adsorbate-free Co (0001) facet, C atom (in CH3O2S; bonded to 3 H and S) of reacted MeSO3H (split into CH3O2S (on Co) and OH (on Co)), at a coverage of 1.19/nm² by RPBE ΔSCF on r2SCAN+rVV10 geometries (remark: not checked against measurements; other products may be lower) → core-level C 1s binding-energy shift (relative to C bonded to 3 H and S in gaseous MeSO3H, after adding the adsorbate-free surface's work function) -2.06 eV
bare NiAl (110) substrate, C atom (in C5CrO5; bonded to Cr, and to 2 Ni and 2 Al of the surface) of reacted Cr(CO)6 (split into C5CrO5 (on Al and Ni) and CO (on Ni)), at a coverage of 1.08/nm² by RPBE ΔSCF on r2SCAN+rVV10 geometries (remark: not checked against measurements; other products may be lower) → XPS chemical shift of C 1s vs. C bonded to O and Cr in the free Cr(CO)6 molecule, corrected by adding the adsorbate-free surface's work function -5.75 eV
bare monoclinic-phase HfO2 (001) substrate, C atom (bonded to 2 C and N) of intact adsorbed aniline, at a coverage of 0.95/nm² by HSE06 ΔSCF on r2SCAN+rVV10 geometries (remark: not checked against measurements; the surface is metastable, as it has a lower form) → C 1s core-electron binding energy shift (ΔCEBE) relative to C bonded to N and 2 C in an isolated aniline molecule 0.17 eV
adsorbate-free Ru (0001) facet, C atom (bonded to 3 H and C; C-C 1.51 Å) of intact adsorbed Si(OEt)4, at a coverage of 0.99/nm² by r2SCAN ΔSCF on r2SCAN+rVV10 geometries (remark: not checked against measurements; a charge-transfer final state, so the main line may lie higher) → core-level C 1s binding-energy shift (relative to C bonded to 3 H and C in gaseous Si(OEt)4, after adding the adsorbate-free surface's work function) 1.42 eV, final-state (screening) part of the C 1s shift (relative to C bonded to 3 H and C in gaseous Si(OEt)4, after adding the adsorbate-free surface's work function) -1.09 eV
adsorbate-free Cu (111) facet, C atom (bonded to 3 H and N) of intact adsorbed MeNHNH2, at a coverage of 1.14/nm² by r2SCAN ΔSCF on r2SCAN+rVV10 geometries (remark: not checked against measurements; the hole is probably overscreened in this small cell) → core-level C 1s binding-energy shift (relative to C bonded to 3 H and N in gaseous MeNHNH2, after adding the adsorbate-free surface's work function) -0.15 eV, final-state (screening) part of the C 1s shift (relative to C bonded to 3 H and N in gaseous MeNHNH2, after adding the adsorbate-free surface's work function) -2.21 eV
α-cristobalite SiO2(101) with 4.9 single silanols per nm², C atom (in C8H18MoN2; bonded to 3 H and C; one of 6 alike) of the adsorbed product of the step O-Mo(NtBu)2(NMe2)* + H → O-Mo(NtBu)2* + HNMe2 (earlier: Mo(NtBu)2(NMe2)2 binds at O-H and loses NMe2 as HNMe2), coverage 0.61 per nm² by PBEsol ΔSCF on r2SCAN+rVV10 geometries (remark: not checked against measurements; the product may have lower forms) → core-level C 1s binding-energy shift (relative to C bonded to 3 H and C in gaseous Mo(NtBu)2(NMe2)2) 0.15 eV
bare C54-TiSi2(001), C atom (bonded to 2 C and F) of intact adsorbed hexafluorobutadiene, coverage 0.64 per nm² by r2SCAN ΔSCF on r2SCAN+rVV10 geometries (remark: not checked against measurements; the thin slab distorts; the surface is metastable, as it has a lower form; at best metastable, as a reacted form is lower) → core-level C 1s binding-energy shift (relative to C bonded to 2 C and F in gaseous C4F6, after adding the adsorbate-free surface's work function) -2.92 eV, initial-state part of the C 1s shift (relative to C bonded to 2 C and F in gaseous C4F6, after adding the adsorbate-free surface's work function) 0.07 eV, final-state (screening) part of the C 1s shift (relative to C bonded to 2 C and F in gaseous C4F6, after adding the adsorbate-free surface's work function) -2.99 eV
Si(100)-2×1 surface saturated with H–Si–Si–OH dimers, all oriented the same way within a row, C atom (in C2H4O; bonded to 3 H and C) of reacted MeCHO (inserted into a surface Si-Si bond), at a coverage of 0.85/nm² by PBEsol ΔSCF on r2SCAN+rVV10 geometries (remark: not checked against measurements; other products may be lower) → core-level C 1s binding-energy shift (relative to C bonded to 3 H and C in gaseous MeCHO) -2.14 eV
bare NiSi (010) substrate (Pnma axes, b < a, c), C atom (bonded to 3 H and Al, and to Ni of the surface; C-Al 2.14 Å, C-surface Ni 2.15 Å) of intact adsorbed AlMe3, at a coverage of 0.89/nm² by r2SCAN ΔSCF on r2SCAN+rVV10 geometries (remark: not checked against measurements; the thin slab distorts; the surface is metastable, as it has a lower form; at best metastable, as a reacted form is lower) → C 1s CLS (reference: C bonded to 3 H and Al in TMAl gas, WF of the adsorbate-free surface added) -0.99 eV, initial-state part of the C 1s shift (relative to C bonded to 3 H and Al in gaseous AlMe3, after adding the adsorbate-free surface's work function) 1.83 eV, final-state (screening) part of the C 1s shift (relative to C bonded to 3 H and Al in gaseous AlMe3, after adding the adsorbate-free surface's work function) -2.82 eV
adsorbate-free Rh (111) facet, C atom (in C2H5; bonded to 3 H and C) of reacted ZnEt2 (split into C2H5Zn (on Rh) and C2H5 (on Rh)), at a coverage of 1.01/nm² by RPBE ΔSCF on r2SCAN+rVV10 geometries (remark: not checked against measurements; other products may be lower) → C 1s core-level shift vs. C bonded to 3 H and C in gaseous DEZ (adsorbate-free surface work function added) -1.23 eV
SiO2 on the {0001} faces of 4H-SiC (structural model 4), C atom (bonded to 3 Si at 1.78 to 1.79 Å; 0.0 Å from the defect's centre; 0.9 Å into the 4H-SiC from the interface at the C face (000-1) of 4H-SiC) at a C dangling bond (backed by three Si) (charge -1; 0.9 Å into the 4H-SiC from the interface at the C face (000-1) of 4H-SiC) in a stack by r2SCAN ΔSCF on HSE06 geometries (remark: atoms' shifts narrowly missed their lab check; one small model of the interface) → defect-induced shift in the C 1s binding energy of the same atom -2.35 eV
bare RuAl (110) substrate, C atom (bonded to H, 2 C and Zr; one of 5 alike) of intact adsorbed ZrCp(NMe2)3, at a coverage of 1.00/nm² by r2SCAN ΔSCF on r2SCAN+rVV10 geometries (remark: not checked against measurements; the hole is probably overscreened in this small cell; a charge-transfer final state, so the main line may lie higher) → core-level C 1s binding-energy shift (relative to C bonded to H, 2 C and Zr in gaseous ZrCp(NMe2)3, after adding the adsorbate-free surface's work function) -0.09 eV, final-state (screening) part of the C 1s shift (relative to C bonded to H, 2 C and Zr in gaseous ZrCp(NMe2)3, after adding the adsorbate-free surface's work function) -1.59 eV
bare Ir(111), C atom (bonded to H and 2 C, and to Ir of the surface; C-C 1.48 to 1.52 Å, C-surface Ir 2.12 Å; one of 3 alike) of intact adsorbed CpH, coverage 0.98 per nm² by RPBE ΔSCF on r2SCAN+rVV10 geometries (remark: not checked against measurements) → core-level C 1s binding-energy shift (relative to C bonded to H and 2 C in gaseous CpH, 1.35 and 1.46 Å from its heavy neighbours, after adding the adsorbate-free surface's work function) -1.22 eV
bare TiN (100) substrate, C atom (bonded to 2 O and C, and to N of the surface) of intact adsorbed CF3COOH, at a coverage of 0.86/nm² by r2SCAN ΔSCF on r2SCAN+rVV10 geometries (remark: not checked against measurements; at best metastable, as a reacted form is lower) → C 1s core-level shift relative to C bonded to 2 O and one C in gas-phase CF3COOH after adding the work function of the adsorbate-free surface -4.27 eV, carbon 1s binding energy shift excluding final-state relaxation (measured from C with 2 O and one C as bonded neighbours in CF3COOH vapour, aligned to the vacuum level by adding the adsorbate-free work function) -0.94 eV, screening contribution to the C 1s binding energy shift with respect to C bound to 2 O and C in gaseous CF3COOH (adsorbate-free surface work function added) -3.33 eV
(0001) surface of β-Si3N4 with NH2 and NH coverages of 6.0 and 6.0 nm⁻², C atom (bonded to O and 2 C, and to N of the surface) of intact adsorbed hexafluoroacetylacetone (enol), at a coverage of 0.67/nm² by PBEsol ΔSCF on r2SCAN+rVV10 geometries (remark: not checked against measurements; at best metastable, as a reacted form is lower) → ΔEB(C 1s) vs. C bonded to O and 2 C in Hhfac(g) (heavy-neighbor distances 1.31, 1.36 and 1.52 Å) -2.33 eV
alpha-Al2O3 [R-3c], C on Al's site next to C on O's site, charge -1, atom: C with 1 C at 1.32 Å and 3 Al at 1.94 to 2.08 Å, part of the defect by HSE06 ΔSCF on r2SCAN geometries (remark: such values missed their lab check) → C 1s core-level shift with respect to C_Al in the +1 charge state -11.00 eV